Computed values

When monoclinic MgO$_{9}$P$_{3}$ in Cc, #9 is calculated with r2SCAN meta-GGA, the elastic constant C$_{46}$ is 0.9 GPa.
When tetragonal Pt$_{4}$Zn in I4/m, #87 is calculated with r2SCAN meta-GGA, the intensity reflection coefficient at 450 nm is 67 %, the intensity reflection coefficient at 550 nm is 69 %, the intensity reflection coefficient at 633 nm is 68 % and the intensity reflection coefficient at 650 nm is 68 %.
When CsIF2 in P63/mmc is calculated with HSE06 hybrid DFT, the calculated VBM–CBM gap is 3.93 eV.
We ran r2SCAN with spin–orbit coupling on monoclinic PtSe$_{4}$Te in C2/m, #12 and found that its spin splitting of the valence band is 0.00 meV, its spin-splitting parameter α of the valence band is 0.00 eV Å, its energy separation of the spin-split conduction bands is 0.00 meV and its conduction-band spin-splitting constant α is 0.00 eV Å.
We ran r2SCAN+U on rhombohedral F$_{6}$MnW in R$\bar{3}$, #148 and found that its shortest W–F bond length is 1.98 Å and its shortest Mn–F bond length is 2.11 Å.
We ran r2SCAN meta-GGA on Sc2GaAlC in P4/mmm and found that its heat of formation is -0.62 eV/atom.
We ran r2SCAN+rVV10 on triclinic C$_{36}$H$_{38}$ in P$\bar{1}$, #2 and found that its formation energy relative to the convex hull is 142 meV/atom, its energy of cohesion is 4.97 eV/atom and its ρ is 1.26 g/cc.
We ran r2SCAN meta-GGA on monoclinic FeSc$_{2}$Si$_{2}$ in C2/m, #12 and found that its calculated VBM–CBM gap is 0.00 eV.
When tetragonal Cu$_{2}$ScZr in P4/mmm, #123 is calculated with r2SCAN meta-GGA, the ω$_{p}$ is 3.75 eV, the root mean square (RMS) electron velocity on the Fermi surface is 3.78 ×10⁵ m/s, the product of resistivity and mean free path is 14.1 ×10⁻¹⁶ Ω m², the minimum plasma frequency is 3.03 eV, the highest plasma frequency ω$_{p}$ in any direction is 4.06 eV and the ρ$_{0λ}$ along the best axis is 11.8 ×10⁻¹⁶ Ω m².
When triclinic O$_{13}$Re$_{2}$Sb$_{4}$ in P$\bar{1}$, #2 is calculated with r2SCAN+rVV10, the electron band mass is 4.40 m₀.
We ran r2SCAN+rVV10 shifted to the HSE06 gap on trigonal Ba$_{2}$ClFO in P3m1, #156 and found that its direct absorption edge (α = 1 μm⁻¹) is 5.13 eV, its calculated absorption onset relative to the band gap is 0.42 eV, its direct absorption edge (α = 10 μm⁻¹) is 5.42 eV, its absorption coefficient at 589 nm from direct transitions is 0.00 per μm and its ideal solar cell efficiency for a 0.5 μm thick absorber with direct absorption only is 0.0 %.
When La2Ni4GeSi3 in P-4m2 is calculated with r2SCAN meta-GGA, the density of states at the Fermi level is 0.64 per eV per atom.